We ran r2SCAN+rVV10 on hexagonal Sb2Te [P-3m1] and found that its mean Sb on-site force constant is 81 N/m and its mean Te on-site force constant is 64 N/m.